DFT results

When a Zn atom (bonded to 4 O; 3.58 Å from the defect) at an O vacancy (charge +2; the missing O was bonded to 1 In and 2 Zn; nearest metals Zn at 2.2 Å, In at 2.6 Å, Zn at 2.9 Å, Zn at 3.2 Å and In at 3.2 Å) in amorphous multicomponent oxide with In, Ga and Zn cations in a mole ratio of 3:1:2 is calculated with r2SCAN meta-GGA (remark: not checked against measurements; a learned potential made the glass; without the cell's charged background, about 0.2 eV higher per unit of positive charge; with the core hole its sign may differ), the Zn 1s binding energy shift in the initial-state approximation, relative to the Zn mean in the pristine film is 0.04 eV and the Zn 1s binding energy shift in the initial-state approximation, relative to the same atom without the defect is -0.03 eV.
When self-trapped holes (a peroxide at charge +2) in amorphous In-Ga-Zn oxide (In:Ga:Zn = 4:1:1) (charge +2, as a peroxide ion, with O bonded to Zn at 1.96 Å, Zn at 2.02 Å, and O bonded to Zn at 1.98 Å, In at 2.19 Å) is calculated with r2SCAN meta-GGA (remark: a learned potential made the glass), the length of the O-O bond is 1.500 Å, the highest harmonic vibrational frequency of the defect atoms (host fixed) is 853 1/cm and the mean Bader atomic charge QB of the specified O atoms is -0.71 e.
We ran ωB97X-D3(BJ) on gaseous Ti(CH3)Cl2 and found that its electric dipole moment is 1.80 D.
We ran ωB97M-V//r2SCAN+rVV10 on an inhibitor layer of 2,2,6,6-tetramethyl-3,5-heptanedione (enol) (bound by Hthd + OH* → C11H19O2* + H2O) on amorphous SiO2 surface bearing 4.1 OH groups per nm² (supercell area of 1.45 nm²) (remark: r2SCAN+rVV10 missed its lab check on layers' densities and losses; one patch of a glass that a learned potential made; the full layer is unfavourable at 200 °C and 100 Pa; the slab has a lower form) and found that its coverage-dependent reaction energy per added molecule (0.7 to 1.4 molecules per nm²) is -0.09 eV and its coverage-dependent reaction energy per added molecule (1.4 to 2.1 molecules per nm²) is 1.07 eV.
When the reaction HfCp(OMe)3 → Hf(C5H5)(OMe)2* + OMe* (HfCp(OMe)3 = (cyclopentadienyl)trimethoxohafnium) at a full inhibitor layer of bis(dimethylamino)dimethylsilane (bound by SiMe2(NMe2)2 → SiC4H12N* + C2H6N*; 1.3 per nm²) on clean W(110) (supercell area of 1.48 nm²) is calculated with r2SCAN+rVV10 (remark: a spectator ligand has slipped on or left its metal; an unconfirmed saddle; the inhibitors move aside, over an unknown barrier), the reacting Hf–O bond distance at the saddle point is 3.07 Å, the reacting Hf–W bond distance at the saddle point is 3.06 Å and the reacting O–W bond distance at the saddle point is 2.10 Å.
We ran LAK on r2SCAN geometries on an O atom (bonded to 4 In; 2.53 Å from the defect) at interstitial H (charge -1; as a hydroxyl; nearest metals In at 2.5 Å, In at 2.5 Å, In at 2.6 Å, In at 2.8 Å and In at 2.8 Å) in amorphous form of In2O3 (remark: such values missed their lab check; a learned potential made the glass; it may ionize in a larger cell; metals trap two of the electrons, and in HSE06 such forms are almost never as stable as charge +1; includes a lasting rearrangement of the glass) and found that its ¹⁷O quadrupole coupling constant (C_Q) is 1.63 MHz.
We ran r2SCAN+rVV10 on polar orthorhombic (Pca21) HfO2 with Ga on 12.5% of the cation sites and Ta on 12.5% of the cation sites (stress-free, one quasi-random Hf24Ga4Ta4O64 cell) and found that its ρ is 10.039 g/cm^3 and its effective polar phonon frequency is 292 1/cm.
We ran ωB97M-V without VV10//ωB97X-D3(BJ) on gaseous WF5(NH2) (name: amidopentafluorotungsten) (remark: not checked against measurements) and found that its electronic contribution to the mean static polarizability is 8.43 Å3.
We ran B2GP-PLYP-D3(BJ)//ωB97X-D3(BJ) on the dissociation of an isolated ZnCl2(C2H4) molecule into ZnCl(C2H4) and Cl⁻ upon capture of a free electron (remark: not checked against measurements) and found that its thermodynamic energy threshold E_thr at 0 K is 0.68 eV.
When a B–F defect pair (B(C)–F(i)) in 4H-SiC (4H, q = 0, Cs symmetry) is calculated with PBEsol at r2SCAN's lattice, the boron–fluorine bond distance in the defect center is 1.473 Å.
When a Si-on-Sb substitution (Si(Sb)) in rhombohedral Sb2Te3 is calculated with r2SCAN+rVV10 with HSE06 band edges + a hydrogenic model with r2SCAN's band mass (remark: an unsure finite-size correction; spin-orbit coupling matters here, and is left out; this method missed its lab check), the (-/0) CTL above the VBM is 0.00 eV and the (-/0) CTL below the CBM is 0.43 eV.
When the protonolysis channel of the gas-phase NbF5 + (CH3)3CNH2 reaction leading to Nb((CH3)3CNH)F4 + HF is calculated with transition-state theory with Eckart tunneling on ωB97M-V//ωB97X-D3(BJ) (remark: this method missed its lab check on rates; the pair may be trapped as a complex), the base-10 logarithm of the limiting high-pressure rate constant k∞ in cm³ molecule⁻¹ s⁻¹ at 100 °C is -19.7, the base-10 logarithm of the limiting high-pressure rate constant k∞ in cm³ molecule⁻¹ s⁻¹ at 200 °C is -18.5, the base-10 logarithm of the limiting high-pressure rate constant k∞ in cm³ molecule⁻¹ s⁻¹ at 300 °C is -17.7 and the base-10 logarithm of the limiting high-pressure rate constant k∞ in cm³ molecule⁻¹ s⁻¹ at 400 °C is -17.1.
We ran r2SCAN meta-GGA on the bound S–vacancy pair, with the vacancy on the Co site, in CoAl (Pm-3m, cubic) (sulfur with 8 Al and 6 Co in its coordination shell) (remark: not checked against measurements; run without spin, though r2SCAN would give the crystal moments; the small cell strains the interstitial, raising its energy) and found that its Eb of interstitial S to the vacancy (no ZPE, Eb > 0 for attraction) is 3.64 eV and its ZPE-corrected binding energy of interstitial sulfur to the vacancy (positive for attraction) is 3.69 eV.
We ran r2SCAN meta-GGA on a Cr-on-Ga substitution (Cr(Ga)) in ZnInGaO4 (R3m, rhombohedral) and found that its d_min(Cr–O), q = +3 is 1.72 Å, its magnitude of the Cr displacement from its lattice site for defect charge +3 is 0.04 Å, its d_min(Cr–O), q = +2 is 1.72 Å, its magnitude of the Cr displacement from its lattice site for defect charge +2 is 0.05 Å, its d_min(Cr–O), q = +1 is 1.81 Å and its magnitude of the Cr displacement from its lattice site for defect charge +1 is 0.02 Å.
When the gas-phase reaction Pd(MeCp)2 → Pd(MeCp) + MeCp is calculated with a collision-limit estimate on r2SCAN-D4//PBE0-D3(BJ) (remark: not checked against measurements; a ground state's spin is unsure), the upper bound on log10(k∞/s⁻¹) at 200 °C is -8.0, the upper bound on log10(k∞/s⁻¹) at 300 °C is -3.1 and the upper bound on log10(k∞/s⁻¹) at 400 °C is 0.4.
We ran a collision-limit estimate on ωB97M(2)//PBE0-D3(BJ) with Lindemann falloff on the gas-phase reaction SiBr3Cl → SiBr2Cl + Br (remark: not checked against measurements) and found that its log₁₀ kub (s⁻¹), upper bound at T = 300 °C and p(N2) = 100 Pa is -17.8.
We ran HSE06 (relaxed in HSE06) on substitutional N at the O site in a-InGaZnO with In:Ga:Zn = 5:1:3 (first shell of the O site before the defect is introduced: Zn at 2.10 Å, In at 2.10, 2.12 and 2.33 Å) (remark: a learned potential made the glass; not checked against measurements, and a related check on crystals missed; one site in one model) and found that its defect correlation energy U_eff is -0.02 eV.
When antipolar orthorhombic (Pbca) HfO2 with Cd on 9.38% of the cation sites and compensating vacancies on 4.69% of the O sites (stress-free, one quasi-random Hf29Cd3O61 cell) is calculated with HSE06 on r2SCAN+rVV10 geometries (remark: not checked against measurements), the HOMO offset relative to the polar orthorhombic Pca2_1 phase, with levels aligned at the anions is -0.10 eV and the CBM position referenced to the CBM of the polar Pca21 phase, using anion alignment is 0.14 eV.
We ran RPBE on a Si dangling bond with three C back bonds near the interface of SiO2 on 4H-SiC{0001} polar faces (0.8 Å into the 4H-SiC from interface 1, the Si face, (0001), of 4H-SiC against SiO2, total charge 0, reaction: Si• + NH3 → Si-NH2 + H) (remark: one path at one site in one model; an end point may not be fully relaxed; not checked against measurements) and found that its final-state energy, EFS, with the bare neutral dangling bond and NH3 in the gas phase as the energy zero is 2.84 eV.
We ran harmonic transition-state theory on RPBE//rev-vdW-DF2 on the reaction CH3I* → CH3* + I* on Mo(110) and found that its log10 kf(200 °C) in s⁻¹ is 9.8, its log10 kf(300 °C) in s⁻¹ is 10.4, its log10 kf(400 °C) in s⁻¹ is 10.8, its common logarithm of the rate constant of the back reaction in s⁻¹ per site, at 300 °C and unit coverages is -5.9 and its log₁₀ of the surface reaction probability per collision from the gas phase at 300 °C is -0.4.
When the elementary step Zn(C2H5)Cl* + * → ZnCl* + C2H5* on Ni(111) is calculated with harmonic transition-state theory on r2SCAN+rVV10//rev-vdW-DF2 (remark: the same calculation in rev-vdW-DF2 missed its lab check on barriers; only an estimate, as no saddle converged; a reactant or product has no intact minimum), the common logarithm of the rate constant of the back reaction in s⁻¹ per site, at 300 °C and unit coverages is 6.8.
When off-center F on the Si site in TiSi2 (Cmcm, orthorhombic) (Si 4c site with nearest-neighbor Si at 2.38 Å) is calculated with LAK + defect scattering theory (remark: not checked against measurements), the direction-averaged residual resistivity per atomic percent in the dilute limit is 59.4 μΩ cm per at.%.
When wurtzite AlN with Si on 6.25% of the cation sites and compensating vacancies on 2.08% of the cation sites ((0001) film at -3% biaxial strain, one quasi-random Al44Si3N48 cell) is calculated with GGA-PBEsol (remark: the same calculation in r2SCAN+rVV10 missed its lab check), the high-frequency relative permittivity ε∞ perpendicular to c is 4.50 and the ε∞ (E ∥ c) is 4.80.
We ran optB88-vdW//rev-vdW-DF2 on the reaction IrCp(CO)2(g) + 9/4 H2(g) → Ir(s) + 3/4 CpH(g) + 2 CO(g) + 5/4 CH4(g) (remark: this method missed its lab check, putting depositions too far uphill) and found that its electronic contribution to the reaction energy is -0.38 eV, its ΔrG at 200 °C, pi = 1 bar for every gas is -0.84 eV, its ΔrG at 300 °C, pi = 1 bar for every gas is -0.99 eV and its ΔrG at 400 °C, pi = 1 bar for every gas is -1.12 eV.
We ran RPBE//rev-vdW-DF2 on SiHI2* on Ni/Si-terminated NiSi(111) with Si* preadsorbed at 2.6 nm⁻² (A = 1.16 nm²) (remark: the same calculation in rev-vdW-DF2 missed its lab check on clean surfaces; an adsorbed state may be short-lived) and found that its change in adsorption energy relative to the clean surface (positive = weaker binding) is 0.13 eV.
We ran PBE0-D3(BJ) on gaseous BH2Me and found that its molecular dipole moment is 0.70 D, its ε_HOMO is -8.99 eV, its calculated HOMO/LUMO gap, ΔEH-L is 7.75 eV, its vibrational zero-point energy is 145.9 kJ mol⁻¹, its standard molar entropy at 298 K is 247 J/(mol K) and its harmonic frequency of the strongest IR band is 2642 1/cm.
When [Bi(H2O)8]^3+ + C4H4O6^2- = [Bi(C4H4O6)(H2O)5]^+ + 3 H2O (aqueous) (ligand, in any protonation state: L-tartrate) is calculated with ωB97M-V/C-PCM//B3LYP-D4 with no outer waters (remark: the same calculation in ωB97M-V/SMD missed its lab check), the log10 of the association constant at 25 °C is 28.9.
We ran transition-state theory on RPBE-D3(0) on r2SCAN+rVV10 geometries on one Ne atom on free-standing monolayer h-BN with a ten-atom hole (two fused rings) whose 8 rim atoms each carry one H (the relaxed defect's two sides differ, and one is called the upper) (remark: not checked against measurements; rough, by a factor of ten or more; no tunnelling) and found that its log10 of the through-sheet barrier-crossing rate (s⁻¹ per pore, from the gas phase at 1 bar, 25 °C) is 6.8 and its log10 of the through-sheet barrier-crossing rate (s⁻¹ per pore, from the gas phase at 1 bar, 400 °C) is 6.8.
We ran r2SCAN+rVV10 on one Ru atom on a free-standing 1H-MoSe2 monolayer with an Se tetravacancy, two adjacent sites vacant in both the top and bottom faces (remark: not checked against measurements; a trap on the path costs more to leave; leaving the opening costs more) and found that its permeation barrier across the sheet, referenced to the landing site is 0.82 eV.
We ran ωB97M-V without VV10//ωB97X-D3(BJ) on gaseous GaMe2(NSi2H6) (name: (disilylamido)dimethylgallium) (remark: not checked against measurements) and found that its electronic contribution to the mean static polarizability is 16.8 Å3.
We ran transition-state theory on rev-vdW-DF2//r2SCAN+rVV10 on the ligand transfer O* + SiF4 → O-SiF3* + F*, which hands F to a top Mo atom (originally bonded to 6 O) on bare (010) surface of α-MoO3 (cell area 1.29 nm²) (remark: not checked against measurements; a lower path may exist; the slab may be too thin) and found that its lg(r/s⁻¹) per free surface site at 150 °C, starting from the gas at a pressure of 1 Torr is -12.9, its lg(r/s⁻¹) per free surface site at 250 °C, starting from the gas at a pressure of 1 Torr is -10.2, its lg(r/s⁻¹) per free surface site at 350 °C, starting from the gas at a pressure of 1 Torr is -8.4, its log10 of the rate coefficient in s⁻¹ for crossing the activation barrier from the adsorbed state, 150 °C is -4.0 and its log10 of the rate coefficient in s⁻¹ for crossing the activation barrier from the adsorbed state, 250 °C is -1.1.
We ran transition-state theory on optB88-vdW//r2SCAN+rVV10 on the reaction N-H* + HfCp(NMe2)3 → N-Hf(C5H5)(NMe2)2* + HNMe2 (HfCp(NMe2)3 = (cyclopentadienyl)tris(dimethylamido)hafnium) at a full inhibitor layer of pivalic acid (bound by tBuCOOH + NH2* → C5H9O2* + NH3; 3.4 per nm²), less one molecule per cell, on a-Si3N4 surface bearing 4.3 NH2 groups and 4.3 NH groups per nm² (10 Pa gas pressure, 1.16 nm² cell) (remark: not checked against measurements; from a constrained structure, not a true saddle; its edge-sharing tetrahedra may be unusually reactive; one patch of a glass that a learned potential made; the final products' energy is unknown; the slab has a lower form; with estimated vibrations) and found that its log10 of the net turnover frequency in s⁻¹ at 150 °C, neglecting competing reactions is -38.1, its log10 of the net turnover frequency in s⁻¹ at 250 °C, neglecting competing reactions is -31.6 and its log10 of the net turnover frequency in s⁻¹ at 350 °C, neglecting competing reactions is -27.2.